First-principles data

| Crystal | Symmetry | Theory | Result |
|---|---|---|---|
| CoLa3 | P6_3/mcm, no. 193 | r²SCAN | number of electrons in occupied 5d states per La atom 2.3; occupied La 5d band center relative to the Fermi level -1.42 eV; number of electrons in occupied 4f states per La atom 0.1; occupied La 4f band center relative to the Fermi level -1.29 eV; number of electrons in occupied 3d states per Co atom 7.9; occupied Co 3d band center relative to the Fermi level -2.01 eV |
| Sr3Ge2Si2 | C2/m, no. 12 | r²SCAN | optical reflectivity R at 450 nm 41 %; optical reflectivity R at 550 nm 39 %; optical reflectivity R at 633 nm 39 %; optical reflectivity R at 650 nm 39 % |